Compound, Space group, System, lab value, Method, Result
monoclinic zinc hexafluorostannate (ZnSnF6), Pm, "+2% biaxial strain in the (100) plane, other dimensions held", -, HSE06@PBE, calculated band gap 3.9 eV
WMoSSe3, Cm, -2.4% biaxial strain in the (100) plane, -, PBE+D3(BJ), lattice constant a 26.12 Å; lattice constant b 3.168 Å; lattice constant c 5.482 Å; density 8.216 g/cm³; mean distance to the nearest neighbour 2.472 Å; shortest distance from Mo to its first shell of neighbours 2.393 Å
SbVSe4, -, "sheet, +0.8% uniaxial strain in its plane, at right angles to a shortest lattice vector", -, DFT-PBE, density of states within about 0.2 eV of the Fermi level 0.569 states/eV per atom; largest spin moment on one atom 0.867 μB
wurtzite zinc selenide, -, -, band gap = 2.8 eV (wurtzite), PBE+D3(BJ), calculated smallest direct gap 1.321 eV